Calculated properties

According to r2SCAN+rVV10, Hf3 P2 S3 [#166] has a ρ of 6.59 g/cm3, a decomposition energy ΔE$_{d}$ (compound minus competing phases) of 271 meV per atom and a cohesive energy of 5.87 eV atom⁻¹.